GaSbP₂ in P4̄m2, No. 115, on the lattice of GaAlP2 by DFT (PBEsol) → mean nearest-neighbor separation 2.304 Å, average Sb-site bond length (4 nearest neighbors) 2.503 Å
PtNi₃Ge₂Si₂ in P4mm, No. 99, -3% biaxial strain in the (001) plane, other dimensions held by DFT (PBE) → mean nearest-neighbor separation 2.361 Å, longest Pt bond length in the first coordination shell 2.800 Å
Sr₂HfTiO₆ in P4/mmm, No. 123, +4.5% biaxial strain in the (110) plane, other dimensions held by DFT (PBEsol) → mean nearest-neighbor separation 2.191 Å, minimum first-shell distance around Sr 2.884 Å, longest Sr bond length in the first coordination shell 2.959 Å
VFeCl₆, 2D sheet, on the lattice of VFeBr6 by DFT (PBEsol) → mean nearest-neighbor separation 2.347 Å, thickness t measured between outermost atomic centres 2.650 Å, average Cl-site bond length (2 nearest neighbors) 2.374 Å